DFT results

formula	space group	case	functional	remark	top zone-centre optical mode [cm^-1]
SrRhGa	P4/nmm	+1.5% biaxial strain in the (001) plane, other dimensions held	DFT-PBEsol	without LO-TO splitting	223